DFT results

1. C2Hf2NZr [P3m1], (11-20) slab, 4.9 Å film: HSE06 D(E) averaged from about 0.2 eV below to about 0.2 eV above E_F 0.294 states/eV per atom
2. AgAlCr4S8 [F-43m], neutral Ag interstitial, 28-atom cell, from the pure elements: PBEsol (remark: not the ground state) formation energy E_f 2.26 eV
3. BaBi3 [Pm-3m], (311) slab, 6.1 Å film: HSE06 calculated band gap 0.00 eV
4. GaNi2Y [R-3m]: AM05 D(E) averaged from about 0.2 eV below to about 0.2 eV above E_F 0.617 states/eV per atom, mean magnitude of the group velocity on the Fermi surface 4.768 10⁵ m/s
5. CaCo5 [P6/mmm], Ca-site Ta, 1 in 6: PBEsol D(E) averaged from about 0.4 eV below to about 0.4 eV above E_F 1.330 states/eV per atom, DOS spin polarization near E_F -68.69 %, total spin moment m_s of the cell 44.16 Bohr magnetons, largest atomic spin magnetic moment 1.658 Bohr magnetons
6. GeLaRu [P4/nmm], (100) slab, 4.3 Å film: LDA (remark: doubtful: it includes the strain energy of another functional's geometry) surface formation energy 1.35 J m⁻²
7. Ag3Zr2 [I4/mmm]: PBEsol elastic modulus C33 128.6 GPa, elastic modulus C44 73.37 GPa, Voigt-Reuss-Hill Poisson ratio ν_VRH 0.347, polycrystalline longitudinal sound velocity 4.384 km s⁻¹, shear sound speed (polycrystalline) 2.120 km s⁻¹, θ_D from the mean sound velocity 265.9 K
8. BiGaInSn5 [P4/mmm]: GAM R(589 nm) 90.56 %, n(589 nm) 1.276, Im(ñ) at 589 nm 6.992, n(193 nm) 0.131, Im(ñ) at 193 nm 2.142
9. HfIrNb2O8 [Cmmm], neutral Hf antisite on the Nb site, 24-atom cell, from the pure elements: OFR2 (remark: doubtful: it includes the strain energy of another functional's geometry) formation energy E_f -2.42 eV
10. AsS3Sb [Pnma], S-site Cl (2-fold site), 1 in 24: r2SCAN+D3(BJ) mean dopant–neighbour distance over the 2 closest atoms 2.769 angstrom, volume change per atom 3.039 %
11. Mo7RuN8 [P3m1], neutral H interstitial, 32-atom cell: MS-B86bl D(E) averaged from about 0.4 eV below to about 0.4 eV above E_F 0.332 states/eV per atom
12. AuMg3Zn8 [Cm], neutral Zn antisite on the Mg site (next to 1 Au, 3 Mg and 12 Zn), 36-atom cell: r2SCAN+SOC D(E) averaged from about 0.4 eV below to about 0.4 eV above E_F 0.224 states/eV per atom